Computed values

- HCOO on Ru(10-15) with 5.9 preadsorbed C2H5 per nm², periodic surface cell of 1.35 square nanometres: rev-vdW-DF2 (remark: this method missed its lab check on clean surfaces; the layer rearranges into a higher form than its reference, and a lower one may exist; the layer has a lower arrangement that the search missed; the search may have missed a lower arrangement of the layer) ΔEf (vs. H2O(g), CH4(g), H2(g)) 0.92 eV, change in E_ads with respect to the pristine surface (positive = less strongly bound) 0.87 eV
- H at an O vacancy site in amorphous Sn Zn oxide with Sn and Zn in the atomic ratio 2:1, site average, EF at the conduction-band edge, referenced to ½O2 and ½H2: HISS (remark: a learned potential made the glass; not checked against measurements) defect formation energy, q = +1 3.28 eV
- O-vacancy defect near the HfO2(100) (orthorhombic)/Al2O3 (amorphous) interface, 0.8 Å into the orthorhombic HfO2 from interface 1, at a site bonded to 1 Al + 2 Hf, Fermi level at the VBM of orthorhombic HfO2, against O2 molecules: HISS (remark: one site in one model; not checked against measurements) formation energy (q = +2) -3.69 eV, formation energy (q = +1) 1.52 eV, formation energy (q = 0) 6.88 eV, formation energy (q = -1) 13.19 eV, formation energy (q = -2) 19.56 eV
- interstitial oxygen in amorphous indium gallium zinc oxide (In:Ga:Zn = 2:1:2), at a site where it rests at charge 0 as a peroxide ion, with O bonded to Zn at 2.10 Å, In at 2.20 Å, In at 2.23 Å, and O bonded to In at 2.30 Å, In at 2.41 Å, In at 2.44 Å, Fermi level at the conduction band minimum, against ½O2: HISS (remark: a learned potential made the glass; not checked against measurements, and a related check on crystals missed; a single hole may be bound too weakly; one site in one model) defect formation energy, q = -1 0.50 eV
- CCF_ads on iridium (100): r²SCAN+rVV10//rev-vdW-DF2 (remark: the same calculation in rev-vdW-DF2 missed its lab check) ΔEf (vs. CH4(g), HF(g), H2(g)) 2.78 eV
- CHCHCCHC* on Si-terminated HfSi(210) (cell axes b < c < a): r²SCAN+rVV10//rev-vdW-DF2 (remark: the same calculation in rev-vdW-DF2 missed its lab check) ΔEf [CH4(g)/H2(g) reference] 6.22 eV
- oxygen vacancy (V_O) close to the interface of indium-terminated InP(001) with Al2O3, 3.5 Å into the amorphous Al2O3 from interface 1, the upper cation-terminated (001) face of InP against Al2O3, at a site bonded to 3 Al, Fermi level at the VBM of InP, against O2 molecules: HISS (remark: one site in one model; not checked against measurements) formation energy (q = +1) 6.09 eV, formation energy (q = 0) 7.17 eV
- C-for-Si substitution in the near-interface region of the SiO2/4H-SiC(11-20) stack, 0.6 Å into the amorphous SiO2 from interface 2, at a site bonded to 1 C + 3 O, Fermi level at the VBM of 4H-SiC, against graphite and Si: r2SCAN meta-GGA (remark: one site in one model; not checked against measurements) formation energy (q = +2) 5.51 eV, formation energy (q = +1) 5.65 eV, formation energy (q = 0) 5.62 eV
- Al replacing Si near the interface of SiO2 on the polar Al0.25Ga0.75N surfaces, 1.7 Å into the amorphous SiO2 from interface 1, the metal face, (0001), of Al0.25Ga0.75N against SiO2, at a site bonded to 4 O, Fermi level at the VBM of Al0.25Ga0.75N, against fcc Al and Si: HSE06 hybrid DFT (remark: one site in one model; a hybrid's energy for a metal is a doubtful reference; not checked against measurements) formation energy (q = +1) 1.70 eV, formation energy (q = 0) 2.34 eV, formation energy (q = -1) 3.28 eV
- O interstitial near the amorphous Al2O3/amorphous In3GaZn2O8 interface, 2.3 Å into the amorphous Al2O3 from interface 1, bonded to 2 O at charge +2, bonded to 1 Al + 1 In + 1 Zn at charge -2, Fermi level at the VBM of amorphous In3GaZn2O8, against O2 molecules: HISS (remark: one site in one model; the defect moves or rebonds away from this site; not checked against measurements) formation energy (q = 0) 1.40 eV
- a Ge vacancy near the interface of HfO2 on Ge(001), 0.5 Å into the Ge from interface 1, the upper (001) face of Ge against HfO2, at a site bonded to 2 Ge + 2 O, Fermi level at the VBM of Ge, against Ge: HISS (remark: one site in one model; includes a wider rearrangement of the stack; not checked against measurements) formation energy (q = 0) 0.20 eV, formation energy (q = -1) 1.09 eV
- Ti(cyclo[CCHCHCHCH]) adsorbed on Al-terminated γ-TiAl(110) precovered with 15.3 Al per nm², periodic surface cell of 1.37 square nanometres: rev-vdW-DF2 (remark: this method missed its lab check on clean surfaces; the surface itself rearranges; the layer rearranges into a higher form than its reference, and a lower one may exist) formation energy relative to Ti(s), CH4(g) and H2(g) 3.85 eV, change in E_ads with respect to the pristine surface (positive = less strongly bound) -0.78 eV
- Ni(tmeda)(C2H5)Cl adsorbed on Al-terminated Ni2Al3(10-11), tmeda: tetramethylethylenediamine: rev-vdW-DF2 (remark: this method missed its lab check; a bond is so stretched that an adsorbate may be little more than its pieces; a pose with a barely broken bond is lower; some starts fell apart, so it may be short-lived) reaction energy of formation from solid nickel and the gases CH4, NH3, HCl and H2 3.83 eV
- SiHCl2(ads) on TaSi2(10-12) (Si-term., 3.9 N(CH3)2/nm² preadsorbed), periodic surface cell of 1.53 square nanometres: optB88-vdW//rev-vdW-DF2 (remark: the same calculation in rev-vdW-DF2 missed its lab check on clean surfaces; the layer rearranges into a higher form than its reference, and a lower one may exist) ΔEf (vs. HCl(g), SiH4(g), H2(g)) -1.81 eV
- F-precovered Mo(321) (10.8 F per nm²) with adsorbed NH2NH, periodic surface cell of 1.11 square nanometres: optB88-vdW//rev-vdW-DF2 (remark: the same calculation in rev-vdW-DF2 missed its lab check on clean surfaces) ΔEf [NH3(g)/H2(g) reference] 0.43 eV, change in E_ads with respect to the pristine surface (positive = less strongly bound) 0.80 eV
- CH3N adsorbed on Al/Ru-terminated RuAl(110): RPBE//rev-vdW-DF2 (remark: the same calculation in rev-vdW-DF2 missed its lab check) ΔEf (vs. CH4(g), NH3(g), H2(g)) 1.01 eV